triclinic C2Cl16Si6 (space group P-1, triclinic), at 1.5 GPa
functional: GAM
calculated direct gap E_g,dir: 4.753 eV